First-principles data

formula, space group, case, theory, remark, result
ordered Sn0.25Si0.75, P-4m2, "As replacing Sn, 1-in-8 replacement", DFT (LDA), doubtful: it includes the strain energy of another functional's geometry, energy of substitution 0.1 eV
Hg2ZnS2Se, P3m1, "(11-20) surface, 8.3 Å film", HSE06+D4, -, E_vac − E_VBM 6.2 eV